Crystal & Symmetry & Case & Method & Result & lab value \\
\hline
Lu2Ge2O7 & Pnma & - & r2SCAN & mass density 7.08 g/cc; formation energy with respect to competing phases 61 meV atom⁻¹; E_coh per atom 6.07 eV/atom & - \\
Cu2Ti5O11 & P-1 & - & r2SCANh & calculated E_gap 2.08 eV & - \\
Ag2O & Ibam & - & r2SCAN & magnetic moment 0.00 μ_B/atom & - \\
AlF3 & Cmmm & - & HSE06 & calculated smallest direct band-gap energy E_g,dir 10.61 eV & AlF3 (R-3c): band gap 11.0 eV (approximate value) \\
PrRu2B2 & Fddd & (010) slab & r2SCAN & work function Φ 3.94 eV & - \\
HgMoO4 & Cmcm & - & r2SCAN+U & rigidity modulus 8 GPa; Young's modulus 22 GPa & - \\
AgAu2TaSe4 & P-42m & H(i) defect & the study of a defect (r2SCAN+rVV10, against HSE06's band edges) & formation energy of the defect with the Fermi level at mid-gap, under growth conditions that favour it 1.41 eV & - \\
HgXe35 & P-6m2 & (11-21) slab & r2SCAN+rVV10 & surface energy γ 0.07 J/m^2 & - \\
PtMoO4 & C2/c & - & r2SCAN & magnetic moment 0.00 μ_B/atom & - \\
Pt2Ga & Fm-3m & - & r2SCAN & mass density 15.51 g/cc; formation energy with respect to competing phases 14 meV atom⁻¹; E_coh per atom 5.28 eV/atom; density of states at the Fermi energy 0.34 per eV per atom & - \\
Hf4Zr2N5 & C2/m & - & PBEsol & volume per atom 12.6 A^3/atom & - \\
Be3B7N7Te3 & P-3 & - & G₀W₀@r2SCAN (with r2SCAN's spin-orbit coupling added) & calculated E_g^dir (G0W0+SOC) 3.33 eV; calculated difference between the direct and fundamental band gaps (G0W0+SOC) 0.38 eV & - \\